Computed values

formula  space group  theory  result
InBO₂  P4₁  DFT-r2SCAN  volume 15.2 Å³ per atom
(1 0 -2)-oriented SbAs₃Se₆ surface  P2₁/m  r2SCAN+rVV10  surface energy 0.19 J/m²
(0001)-oriented Ba₂Th₃Sn₃C surface  P6₃/mcm  DFT-r2SCAN  ionization potential 2.53 eV
AgAu₂Al₆  P-3m1  DFT-r2SCAN  density 6.73 g/cm³; energy above competing phases 10 meV/atom; cohesive energy 3.80 eV/atom; states at Fermi level 0.28 per eV per atom
Cs₂SiAs₂  Ibam  r2SCAN+rVV10  energy of formation -0.63 eV per atom
H₇Si₁₄C₁₄O₃  R-3  DFT-r2SCAN  volume 10.2 Å³ per atom
Al₆Zr₂₀N₁₅  Amm2  DFT-PBEsol  bulk modulus 190 GPa
Cs2PbHf2O6  I4/mmm  DFT-r2SCAN  density 7.56 g/cm³; energy above competing phases 75 meV/atom; cohesive energy 5.75 eV/atom